When the reaction C6H6N* + H2O → aniline + OH* at a full inhibitor layer of aniline (bound by aniline → C6H6N* + ½ H2; 2.6 per nm²) on Mo (110), bare (cell footprint 1.54 nm², gas pressure set to 10 Pa) is calculated with transition-state theory on r2SCAN+rVV10 (remark: this method missed its lab check on layers' densities and losses), the log10 of the desorption rate constant of the gaseous product in s⁻¹ at 250 °C is 4.8 and the log10 of the reaction probability at 250 °C is -17.7.
When the reaction O-H* + Ru(EtCp)2 → O-Ru(EtCp)* + EtCpH (Ru(EtCp)2 = bis(ethylcyclopentadienyl)ruthenium) at a full inhibitor layer of 2,2,6,6-tetramethyl-3,5-heptanedione (enol) (bound by Hthd + OH* → C11H19O2* + H2O; 1.4 per nm²), less one molecule per cell, on amorphous SiO2 surface with an OH density of 4.1 nm⁻² (cell footprint 1.45 nm², gas pressure set to 10 Pa) is calculated with transition-state theory on r2SCAN+rVV10 (remark: not checked against measurements; one patch of a glass that a learned potential made; the slab has a lower form; with estimated vibrations), the log10 of the desorption rate constant of the gaseous product in s⁻¹ at 250 °C is -4.4 and the log10 of the site-normalized forward reaction rate in s⁻¹ at 250 °C, treating the reaction as irreversible is -7.0.
When the reaction C4H9O2* + H2 → C4H10O2 + H* at a full inhibitor layer of butanal (bound by butanal + H* → C4H9O*; 3.0 per nm²) on hydroxylated monoclinic ZrO2(-111), with 4.5 bridging OH per nm² (1.33 nm² cell, gas at 10 Pa) is calculated with transition-state theory on r2SCAN+rVV10 (remark: this method missed its lab check on layers' densities and losses; the reference surface relaxed to a lower form), the log10 of the desorption rate constant of the gaseous product in s⁻¹ at 250 °C is 3.8 and the log10 of the reaction probability at 250 °C is -23.0.
When the reaction N-H* + Ru(EtCp)2 → N-Ru(EtCp)* + EtCpH (Ru(EtCp)2 = bis(ethylcyclopentadienyl)ruthenium) at a full inhibitor layer of 1,2,4-triazole (bound by triazole + NH2* → C2H2N3* + NH3; 3.4 per nm²), less one molecule per cell, on NH2/NH-terminated amorphous Si3N4 (4.3 NH2/nm², 4.3 NH/nm²) (cell footprint 1.16 nm², gas pressure set to 10 Pa) is calculated with transition-state theory on r2SCAN+rVV10 (remark: not checked against measurements; its edge-sharing tetrahedra may be unusually reactive; one patch of a glass that a learned potential made; the slab has a lower form; with estimated vibrations), the log10 of the desorption rate constant of the gaseous product in s⁻¹ at 250 °C is 10.9 and the log10 of the reaction probability at 250 °C is -24.9.
We ran transition-state theory on HSE06-D3(BJ)//r2SCAN+rVV10 on the reaction Ge-H* + GeH4 → Ge-GeH3* + H2 on Ge(100)-(2×1) with two H per dimer, one on each dimer atom (cell footprint 1.28 nm², gas pressure set to 10 Pa) (remark: not checked against measurements; other bonds change too) and found that its log10 of the desorption rate constant of the gaseous product in s⁻¹ at 250 °C is 12.1.
When the reaction [C4H7O]* + Ru(tmm)(CO)3 → [C4H7O]Ru(tmm)(CO)2* + CO (Ru(tmm)(CO)3 = tricarbonyl(trimethylenemethane)ruthenium) at a full inhibitor layer of butanal (bound by butanal → C4H7O* + H*; 3.8 per nm²), less one molecule per cell, on clean C54-TiSi2(001) surface (cell footprint 1.57 nm², gas pressure set to 10 Pa) is calculated with transition-state theory on r2SCAN+rVV10 (remark: not checked against measurements; a spectator ligand has slipped on or left its metal; the slab has a lower form; with estimated vibrations), the log10 of the desorption rate constant of the gaseous product in s⁻¹ at 250 °C is 11.6 and the log10 of the reaction probability at 250 °C is -16.4.
We ran transition-state theory on HSE06-D3(BJ)//r2SCAN+rVV10 on the reaction [C6H5S]* + MoCl5 → Cl* + [C6H5S]MoCl4 at a full inhibitor layer of benzenethiol (bound by PhSH + OH* → C6H5S* + H2O; 2.7 per nm²), less one molecule per cell, on amorphous Al2O3 with 7.2 OH per nm² (1.11 nm² cell, gas at 10 Pa) (remark: not checked against measurements; one patch of a glass that a learned potential made; the slab has a lower form; with estimated vibrations) and found that its log10 of the desorption rate constant of the gaseous product in s⁻¹ at 400 °C is 13.0.
We ran transition-state theory on r2SCAN+rVV10 on the reaction MoCl4* + H2 → MoHCl3* + HCl on Si(100)-(2×1), with one H on each dimer atom, carrying the product of Si-H* + MoCl5 → Si-MoCl4* + HCl (1.18 nm² cell, gas at 10 Pa) (remark: not checked against measurements) and found that its log10 of the desorption rate constant of the gaseous product in s⁻¹ at 250 °C is 12.5 and its log10 of the reaction probability at 250 °C is -10.4.
We ran transition-state theory on HSE06-D3(BJ)//r2SCAN+rVV10 on the reaction [C2H5O]* + HfI4 → I* + [C2H5O]HfI3 at a full inhibitor layer of ethanol (bound by EtOH + OH* → C2H5O* + H2O; 5.9 per nm²) on amorphous HfO2 surface with an OH density of 6.7 nm⁻² (cell footprint 1.19 nm², gas pressure set to 10 Pa) (remark: not checked against measurements; in the adsorbed product the ligand only bridges to the surface; one patch of a glass that a learned potential made; other bonds change too; with estimated vibrations) and found that its log10 of the desorption rate constant of the gaseous product in s⁻¹ at 250 °C is 10.7.
When the reaction Mo(CO)6 → Mo(CO)5* + CO on amorphous InGaZnO4 surface with an OH density of 6.9 nm⁻² (cell footprint 1.16 nm², gas pressure set to 10 Pa) is calculated with transition-state theory on optB88-vdW//r2SCAN+rVV10 (remark: not checked against measurements; one patch of a glass that a learned potential made; the slab has a lower form), the log10 of the desorption rate constant of the gaseous product in s⁻¹ at 250 °C is 13.0.
When the reaction Mo(CO)6 → Mo(CO)5* + CO on amorphous TiO2 surface with an OH density of 4.1 nm⁻² (cell footprint 1.46 nm², gas pressure set to 10 Pa) is calculated with transition-state theory on optB88-vdW//r2SCAN+rVV10 (remark: not checked against measurements; one patch of a glass that a learned potential made), the log10 of the desorption rate constant of the gaseous product in s⁻¹ at 250 °C is 12.9.
We ran transition-state theory on optB88-vdW//r2SCAN+rVV10 on the reaction [C2H5O]* + HfCp2Me2 → Me* + [C2H5O]Hf(C5H5)2Me (HfCp2Me2 = bis(cyclopentadienyl)dimethylhafnium) at a full inhibitor layer of ethanol (bound by EtOH → C2H5O* + ½ H2; 6.7 per nm²) on W (110), bare (cell footprint 1.48 nm², gas pressure set to 10 Pa) (remark: not checked against measurements; the separated products may be too high; with estimated vibrations) and found that its log10 of the desorption rate constant of the gaseous product in s⁻¹ at 250 °C is 12.6.
We ran transition-state theory on r2SCAN+rVV10 on the reaction C6H9* + H2 → hexyne + H* at a full inhibitor layer of 3-hexyne (bound by hexyne → C6H9* + ½ H2; 2.8 per nm²) on clean TiN(100) (cell footprint 1.78 nm², gas pressure set to 10 Pa) (remark: this method missed its lab check on layers' densities and losses) and found that its log10 of the desorption rate constant of the gaseous product in s⁻¹ at 250 °C is 11.4 and its log10 of the reaction probability at 250 °C is -7.2.
When the reaction [C4H12NSi]H* + Hf(NMe2)4 → [C4H12NSi]Hf(NMe2)3* + HNMe2 (Hf(NMe2)4 = tetrakis(dimethylamido)hafnium) at a full inhibitor layer of bis(dimethylamino)dimethylsilane (bound by SiMe2(NMe2)2 + 2 H* → SiC4H13N* + C2H7N; 2.0 per nm²), less one molecule per cell, on amorphous WO3 with 4.1 OH per nm² (a model of tungsten's native oxide) (1.46 nm² cell, gas at 10 Pa) is calculated with transition-state theory on r2SCAN+rVV10 (remark: not checked against measurements; one patch of a glass that a learned potential made; with estimated vibrations), the log10 of the desorption rate constant of the gaseous product in s⁻¹ at 250 °C is 9.5 and the log10 of the reaction probability at 250 °C is -7.5.
When the reaction [C4H9S]* + MoCl5 → Cl* + [C4H9S]MoCl4 at a full inhibitor layer of butanethiol (bound by BuSH + OH* → C4H9S* + H2O; 3.1 per nm²) on amorphous Ta2O5 surface with an OH density of 4.7 nm⁻² (cell footprint 1.27 nm², gas pressure set to 10 Pa) is calculated with transition-state theory on optB88-vdW//r2SCAN+rVV10 (remark: not checked against measurements; in the adsorbed product the ligand only bridges to the surface; one patch of a glass that a learned potential made; the separated products may be too high; the slab has a lower form; with estimated vibrations), the log10 of the desorption rate constant of the gaseous product in s⁻¹ at 400 °C is 12.5.
We ran transition-state theory on optB88-vdW//r2SCAN+rVV10 on the reaction Ru(dmbd)(CO)3 → Ru(dmbd)(CO)2* + CO (Ru(dmbd)(CO)3 = tricarbonyl(2,3-dimethylbutadiene)ruthenium) on wz-CoO(0001) with 5.7 bridging OH nm⁻², as a model of the native oxide on cobalt (cell footprint 1.40 nm², gas pressure set to 10 Pa) (remark: not checked against measurements; this method nearly closes the oxide's gap) and found that its log10 of the desorption rate constant of the gaseous product in s⁻¹ at 250 °C is 12.4.
We ran transition-state theory on HSE06-D3(BJ)//r2SCAN+rVV10 on the reaction [C2H5O]* + MoCl5 → Cl* + [C2H5O]MoCl4 at a full inhibitor layer of ethanol (bound by EtOH + OH* → C2H5O* + H2O; 3.4 per nm²) on amorphous MoO3 slab with a surface OH density of 4.1 per nm², modeling the native oxide on molybdenum (cell footprint 1.46 nm², gas pressure set to 10 Pa) (remark: not checked against measurements; in the adsorbed product the ligand only bridges to the surface; one patch of a glass that a learned potential made; with estimated vibrations) and found that its log10 of the desorption rate constant of the gaseous product in s⁻¹ at 400 °C is 12.9.